First-principles data

compound	space group	functional	bulk resistivity times mean free path along the axis where the product is largest [×10⁻¹⁶ Ω m²]
Sr<sub>5</sub>CaMg	#123	r2SCAN meta-GGA	159